DFT results

Task: estimate the r2SCAN+rVV10 result for CaBePH (space group P3m1, No. 156).
Answer: mean atomic volume 13.4 Å³/atom